According to RPBE//r2SCAN+rVV10, the reaction N2H4 → NH2* + NH2* (dissociative adsorption) on clean Re(0001) (1.05 nm² cell) (remark: not checked against measurements) has an adsorption energy of the reactant before it reacts (negative values mean binding) of -0.69 eV and an E(product) − E(separated reactants) of -2.46 eV. At the ωB97M-V/SMD//B3LYP-D4 level, the aqueous cleavage of the Si-Sb bond of SiF3-SbH2 (a cluster model of antimony-doped silicon) by F⁻ (3 further explicit waters, etchant at 1 mol/L, associative path) (remark: this method missed its lab check) shows an electronic energy of TS4 (H transfer) relative to the separated reactants of -63.2 kJ/mol and an electronic energy of the post-reaction complex with respect to the separated reactants of -166.6 kJ/mol. According to r2SCAN+rVV10 on rev-vdW-DF2 geometries, an ordered monolayer of the carboxylic acid C13H26O2 (R-COOH → RCOO* + ½ H2, R = dodecyl) on clean W(110) (4.72 molecules per nm², 1 per cell) (remark: not checked against measurements; a carboxylate has bent over, and binds through its carbon too) has a ΔE<sub>rxn</sub> per molecule (vs uncoated surface + gas, negative if favourable) of -3.31 eV. At the r2SCAN on HSE06 geometries level, Os<sub>Ge</sub> in tetragonal GeO<sub>2</sub> (charge +1, spin 3/2, about D2h symmetry, nucleus: O with 3 Ge at 1.88 to 1.90 Å, 3.92 Å from the atom with the most spin, mean of 8 alike) (remark: the ground state is unsure; in a test radical the isotropic part was over 25% off the all-electron value) shows a ¹⁷O A<sub>iso</sub> of -0.84 MHz and a ¹⁷O anisotropic HFCC A<sub>aniso</sub> (A∥ = A<sub>iso</sub> + 2A_aniso) of -0.38 MHz. According to DFT (r2SCAN), Ge migration by the vacancy mechanism in Ta (space group Im-3m) (path: the lowest for long-range travel, on Ta's site, paired with a vacancy of Ta) has an E<sub>m</sub> of 0.92 eV. According to DFT (r2SCAN), a vacancy of W next to interstitial H in 2H-WS2 (space group P63/mmc) (2H polytype, at the measured lattice, charge -1, Cs symmetry, local vibrational mode: the highest of 3, mainly a stretch of S-H) (remark: the ground state's spin is unsure) has an anharmonic fundamental frequency in the independent-mode approximation of 2444 cm^-1, a ν<sub>anh</sub>(0→2) of 4764 cm^-1, an anharmonic v = 0 → 1 transition wavenumber on deuteration (H → D) of 1779 cm^-1, a frequency ratio r = ω_H/ω<sub>D</sub> including anharmonicity of 1.374 and an anharmonic frequency shift relative to the harmonic value of -4.8 %. At the ωB97M-V/SMD//B3LYP-D4 level, the aqueous cleavage of the Ge-Ge bond of Ge(OGeH3)2(GeH3)-GeH3 (a cluster model of germanium under its native oxide) by HF (3 further explicit waters, etchant at 1 mol/L, associative path) (remark: this method missed its lab check) shows a reactant complex (RC) electronic energy relative to infinitely separated reactants of -47.0 kJ/mol, a TS1 electronic energy relative to infinitely separated reactants (Ge-F bond forming, 2 H transfers) of 8.3 kJ/mol, a relative electronic energy of the first intermediate (adduct, separated reactants = 0) of -8.2 kJ/mol, an electronic energy of IM2 (bond cleaved, new group attached to the centre) with respect to the isolated reactants of 53.4 kJ/mol, an electronic energy of the third saddle point (H transfer) relative to the separated-reactant limit of 65.7 kJ/mol and an electronic energy of the post-reaction complex with respect to the separated reactants of -60.2 kJ/mol. At the r2SCAN+rVV10 level, one He atom in La<sub>2</sub>O<sub>3</sub> in the amorphous state (at one cell's lowest site, centred 2.62 Å from the nearest atom of the undisturbed glass, closest contact He to O 2.68 Å) (remark: not checked against measurements; a learned potential made the glass) shows an energy of solution from the gas phase (negative if energetically favourable) of 0.17 eV and a solution-energy zero-point correction ΔE<sub>ZPE</sub> of 0.04 eV. According to rev-vdW-DF2, Ru_6 supported on α-cristobalite SiO<sub>2</sub>(101) at a surface NH<sub>2</sub> coverage of 4.9 nm⁻² (lowest form found, unreacted with the surface) (remark: the same calculation in r2SCAN+rVV10 missed its lab check; may include a change of the surface itself; rests on an intact structure that is metastable against reacting with the surface; the surface is metastable, as it has a lower form) has an energy to split into supported clusters of 4 and 2 atoms of 4.78 eV. At the r2SCAN with semicore states level, an O atom (bonded to 2 Ga and 1 Zn at 1.84 to 1.94 Å) in amorphous Ga-Zn oxide (Ga:Zn = 2:1) (defect-free, quenched sample 8) (remark: such values missed their lab check; a learned potential made the glass) shows a ¹⁷O quadrupolar coupling constant C_Q of 4.42 MHz. According to HSE06 on r2SCAN geometries, an O atom (bonded to 4 In; 3.08 Å from the defect) at interstitial H (charge +1; as a hydroxyl; nearest metals In at 2.5 Å, In at 2.6 Å, In at 2.7 Å, In at 2.8 Å and In at 2.9 Å) in In<sub>2</sub>O<sub>3</sub> in the amorphous state (remark: such values missed their lab check; a learned potential made the glass) has a ¹⁷O quadrupolar coupling constant C_Q of 1.59 MHz. At the r2SCAN+rVV10//rev-vdW-DF2 level, the reaction Cu(Me-amd)* → Cu* + Me-amd* on Al/Cu-terminated θ-CuAl2(101) (Me-amd: N,N'-dimethylacetamidinate) (remark: the same calculation in rev-vdW-DF2 missed its lab check) shows an activation barrier relative to the adsorbed reactant of 0.53 eV and a transition-state energy referenced to the vapour-phase reactant of -4.94 eV. According to r2SCAN+rVV10, Ar<sub>i</sub> in AlGaSb<sub>2</sub> (space group P-4m2, no. 115) (an ordered alloy) has an argon Bader net charge at a total defect charge of 0 of -0.20 e. According to LAK on r2SCAN geometries, an O atom (bonded to 3 Ga; 3.15 Å from the defect) at interstitial H (charge +1; as a hydroxyl; nearest metals Ga at 2.4 Å, Ga at 2.4 Å, Ga at 2.8 Å, Ga at 3.0 Å and Ga at 3.1 Å) in amorphous Ga-Zn oxide (Ga:Zn = 5:1) (remark: such values missed their lab check; a learned potential made the glass) has a ¹⁷O quadrupolar coupling constant C_Q of 4.38 MHz. According to harmonic transition-state theory on optB88-vdW//rev-vdW-DF2, the reaction AlI3* → AlI2* + I* on Al-terminated γ-TiAl(110) precovered with 8.8 CH3 per nm² (1.37 nm² cell) (remark: the same calculation in rev-vdW-DF2 missed its lab check on clean surfaces' barriers; the surface itself rearranges; an adsorbed state may be short-lived; it may split as it lands; the layer has a lower arrangement that the search missed; the barrier may be too high, as the path starts above the reactants' lowest state; the saddle has no imaginary mode on a rigid slab; the search may have missed a lower arrangement of the layer; may include a further rebuilding of the surface; the layer is metastable; may be too fast, as any rise to the separated fragments isn't counted) has a log10 of the forward rate constant in s⁻¹ at 200 °C of 3.2, a log10 of the forward rate constant in s⁻¹ at 300 °C of 4.7 and a log10 of the forward rate constant in s⁻¹ at 400 °C of 5.7. At the PBEsol ΔSCF on r2SCAN+rVV10 geometries level, an F atom (bonded to C, and to Si of the surface) of intact adsorbed CHF3 on clean (0001) surface of β-Si<sub>3</sub>N<sub>4</sub> (coverage 0.67 per nm²) (remark: its lab check passed, but had no case like this; the surface is metastable, as it has a lower form; at best metastable, as a reacted form is lower; less sure, as electrons probably drifted into a level that the hole pulls down) shows a BE(F 1s) relative to E<sub>vac</sub> of the surface prior to adsorption (single-line experimental calibration) of 693.90 eV. According to PBEsol on HSE06 geometries, an O vacancy (charge +2; 2.8 Å into the amorphous HfSiO4 from the interface; nearest its centre are O at 1.9 Å, Hf at 2.2 Å and O at 2.7 Å) in a stack of HfSiO4 on Si(001) (remark: atoms' shifts narrowly missed their lab check; one small model of the interface) has a change in initial-state Si 2p binding energy caused by the defect at one atom 3.6 Å from its centre of 0.73 eV, a change in initial-state Si 2p binding energy caused by the defect at one atom 3.8 Å from its centre of 0.81 eV, a change in O 1s binding energy on introducing the defect (initial-state model, single-atom value, 3rd highest among 3 kinds of site 3.9 Å from the defect centre) of 0.17 eV, an initial-state O 1s core-electron binding energy shift (ΔCEBE) induced by the defect on one atom lying 3.9 Å from its centre, the 2nd of 3 classes at that radius from highest to lowest value of 0.98 eV, a defect-induced O 1s core-level binding energy shift (initial-state approximation, single atom at 3.9 Å from the defect centre, highest-valued of 3 groups there) of 1.43 eV and a change in initial-state Hf 4f binding energy caused by the defect at one atom 4.3 Å from its centre of 0.93 eV. At the DFT (r2SCAN) level, the Bi<sub>Si</sub>-Se<sub>Si</sub> complex in Si (net spin 0 μB at charge +1 and 1 μB at charge 0) (remark: it has rearranged away from the named sites; such values missed their lab check) shows a photoluminescence linewidth at 0 K for recombination of a conduction-band electron with the defect in charge state +1 of 0.06 eV and a PL band width W(0 K) for hole capture by the 0 state of 0.07 eV. At the RPBE level, Rh diffusion in bulk hcp Ru (remark: the same calculation in r2SCAN missed its lab check) shows a vacancy-mediated migration barrier of substitutional Rh on Ru sites, as an Rh–vacancy pair of 2.20 eV. According to HSE06 on r2SCAN geometries, AlN (P63mc) with Ge on 6.25% of the Al sites (3.0×10²¹ cm⁻³) (periodic array of neutral dopants, at the undoped r2SCAN lattice, no spin-orbit coupling) (remark: not checked against measurements; its carriers are neither clearly free nor bound) has a ratio of doped to pristine conduction band velocity where E<sub>F</sub> would lie with one electron per dopant, corrected for the array's zone folding of 0.97, a spectral weight of the unfolded conduction band at the level corresponding to one electron per dopant of 76 %, a relative Ge weight in conduction-band states at the one-electron-per-dopant filling level of 26 % and a conduction-band character from the original atom on the dopant site before substitution, at the one-electron-per-dopant Fermi level of 5.7 %. At the LAK on r2SCAN geometries level, an O atom (bonded to 2 Ga and 1 Zn; 2.95 Å from the defect) at interstitial H (charge -1; as H on metal; nearest metals Ga at 1.7 Å, Zn at 1.9 Å, Zn at 2.6 Å, Ga at 3.1 Å and Ga at 3.3 Å) in amorphous indium gallium zinc oxide with an atomic ratio of In:Ga:Zn = 1:4:1 (remark: such values missed their lab check; a learned potential made the glass; usually not the lowest form at this charge) shows a ¹⁷O quadrupolar coupling constant C_Q of 4.23 MHz. At the hybrid DFT (HSE06) level, the Mg<sub>Al</sub>-Zn<sub>Al</sub> complex in α-Al<sub>2</sub>O<sub>3</sub> (charge 0, spin 1, about C1 symmetry, nucleus: Al with 6 O at 1.83 to 2.01 Å, 1.84 Å from the atom with the most spin) (remark: the isotropic part lacks core polarization) shows a ²⁷Al isotropic hyperfine coupling constant of -12.8 MHz and a b(²⁷Al) = (A<sub>∥</sub> − A<sub>iso</sub>)/2 of 0.67 MHz. According to DFT (r2SCAN), an O atom (bonded to 2 Ga and 1 Zn; 3.18 Å from the defect) at an O vacancy (charge +2; the missing O was bonded to 4 Zn; nearest metals Zn at 2.2 Å, Zn at 2.5 Å, Zn at 2.6 Å, Ga at 3.3 Å and Ga at 3.6 Å) in amorphous indium gallium zinc oxide with an atomic ratio of In:Ga:Zn = 1:1:2 (remark: such values missed their lab check; a learned potential made the glass) has a ¹⁷O quadrupolar coupling constant C_Q of 5.38 MHz and an EFG tensor asymmetry of 0.65. According to DFT (LDA), BeO, layered hexagonal, buckling suppressed by constraint, Mg dopant on 8.33% of cation sites (stress-free, one quasi-random Be44Mg4O48 cell) (remark: not checked against measurements) has a lattice parameter a of 2.749 angstrom and a lattice parameter c of 4.620 angstrom. According to LC-ωPBE-D3(BJ)/SMD//B3LYP-D4, the cleavage of the Hf-N bond by aqueous F⁻ in the Hf(OH)<sub>3</sub>-NHHf(OH)<sub>3</sub> cluster model of an oxidized Hf nitride surface (3 further explicit waters, etchant at 1 mol/L, a path on which the metal first binds the new group) (remark: this method missed its lab check; includes the metal's uptake of water; the metal may hold too few waters; forms with a further bridge, which can be much lower, were left out) has a Gibbs free energy of TS2 (Hf–N bond cleavage) relative to the separated reactants at 25 °C of -129.8 kJ/mol. At the PBEsol with a finer k-mesh on r2SCAN+rVV10 geometries level, a shorted capacitor of wurtzite Al0.67Sc0.33N (0001) between W(110) electrodes (8 cation planes thick, ordered alloy with zigzag chains of the rarer cation, bcc W strained to fit the film, abrupt single-domain model, with 1/3 N removed for each outermost cation at its top interface, polarized toward the top interface) (remark: the same calculation in HSE06 missed its lab check) shows an electron injection barrier at the electrode from which the polarization points away of 0.76 eV, a Φ<sub>n</sub> (P pointing toward the interface) of 0.90 eV, a hole Schottky barrier height with polarization pointing away from the interface of 2.08 eV and a hole injection barrier at the electrode to which the polarization points of 1.94 eV. At the ωB97M-V//ωB97X-D3(BJ) level, the gas-phase protolysis NiCl2 + CH3C(O)OH → Ni(CH3C(O)O)Cl + HCl shows an Eckart κ(T) for the highest transition state at T = 100 °C of 1, an Eckart κ(T) for the highest transition state at T = 200 °C of 1, an Eckart κ(T) for the highest transition state at T = 300 °C of 1 and an Eckart κ(T) for the highest transition state at T = 400 °C of 1. According to DD-PBE0, interstitial H in amorphous In-Al oxide (In:Al = 2:1) (mean over sites) (remark: a learned potential made the glass; not checked against measurements; leaves out levels buried in the valence band, so may be too shallow; some of its traps are shallow in r2SCAN, and may ionise in a larger cell) has a filled Kohn-Sham defect level relative to the conduction band minimum, charge -1, as a hydroxyl beside two trapped electrons of -1.51 eV. According to optB88-vdW//rev-vdW-DF2, the reaction SiH2Cl2* → SiH2Cl* + Cl* on Si-terminated PtSi(011) (axes b < a < c) precovered with 3.8 CH3 per nm² (1.58 nm² cell) (remark: the same calculation in rev-vdW-DF2 missed its lab check on clean surfaces' barriers) has an activation barrier relative to the adsorbed reactant of 0.46 eV, a transition-state energy relative to the separately adsorbed products of 1.81 eV, a transition-state energy referenced to the vapour-phase reactant of -0.07 eV and an E<sub>TS</sub>(covered) − E<sub>TS</sub>(clean), both relative to the gas phase of -0.13 eV. At the HISS level, hydrogen interstitial (H_i) in low-density amorphous InGaZnO<sub>4</sub>, density 5.53 g/cc (remark: a learned potential made the glass; not checked against measurements; in r2SCAN it would probably ionise first at some sites) shows a site-to-site variation (standard deviation) of the lowest single-step migration energy, H moving among metals at charge -1 of 0.40 eV. At the optB88-vdW//rev-vdW-DF2 level, the reaction Ni(CH2CHCH2)* → Ni(CH2CHCH)* + H* on Ni/Si-terminated NiSi(010) (axes b < a < c) (remark: the same calculation in rev-vdW-DF2 missed its lab check) shows an activation barrier relative to the adsorbed reactant of 0.85 eV. According to binary-encounter-Bethe (BEB) theory on G0W0 levels//ωB97X-D3(BJ), gaseous RuMeCl (name: chloro(methyl)ruthenium) (remark: not checked against measurements; a ground state's spin is unsure) has a total electron-impact ionization cross section Q<sub>ion</sub>(10 eV) of 0.0970 Å², a total electron-impact ionization cross section Q<sub>ion</sub>(12 eV) of 0.804 Å², a total electron-impact ionization cross section Q<sub>ion</sub>(15 eV) of 2.64 Å², a total electron-impact ionization cross section Q<sub>ion</sub>(20 eV) of 5.71 Å², a total electron-impact ionization cross section Q<sub>ion</sub>(30 eV) of 9.58 Å² and a total electron-impact ionization cross section Q<sub>ion</sub>(50 eV) of 12.4 Å².